First-principles data

* BiSbS3, nanosheet, in-plane strain: -0.8%, biaxial: DFT-r2SCAN (remark: doubtful) E_vac − E_VBM 6.36 eV